Computed values

## lead silicide Pb2Si3 [C2/m, no. 12], at the lattice parameters of Sn2Si3
HSE06 results
theoretical energy band gap: 0.00 eV

## ordered Ge0.8Si0.2 [C2/m, no. 12]
HISS results
theoretical energy band gap: 1.21 eV
observed: Ge0.8Si0.2 (alloy, Fd-3m): band gap 0.86 eV (single crystal)